DFT results

According to r2SCAN on r2SCAN+rVV10 geometries, an F atom (in a molecule with no bond to the surface; bonded to H; accepting an H bond from O, donating an H bond to O) of intact adsorbed HF on (OH + H)/Si(100)-(2×1) (one pair per dimer, all OH on one side of the row) (adsorbed at an areal density of 0.85/nm²) (remark: the surface is metastable, as it has a lower form) has a ground-state partial charge on F from Bader analysis of -0.81 e, a final-state Bader charge of F, including the core-hole charge of 0.00 e and an increase in the adsorbate's Bader electron population with the core hole (an overestimate of the charge transfer) of 0.14.
According to r2SCAN on r2SCAN+rVV10 geometries, an F atom (in C4F4; bonded to C; F-C 1.34 Å; one of 2 alike) of reacted hexafluorobutadiene (split into C4F4 (on Hf and O) and 2 × F (on Hf)) on clean (001) face of HfO2 in the monoclinic phase (adsorbed at an areal density of 0.95/nm²) (remark: the surface is metastable, as it has a lower form; other products may be lower) has a ground-state partial charge on F from Bader analysis of -0.64 e, a final-state Bader charge of F, including the core-hole charge of 0.07 e and an increase in the adsorbate's Bader electron population with the core hole (an overestimate of the charge transfer) of 0.30.